First-principles data

HISS gives an O dangling bond (backed by one Si) with added H near the interface of SiO2 on Si(001) under 1.5% biaxial compression (distance from interface 1 into the amorphous SiO2: 5.4 Å) (remark: one site in one model; shallow levels aren't counted; a lower structure may be missing) a stable charge across the gap of Si of 0.00 e.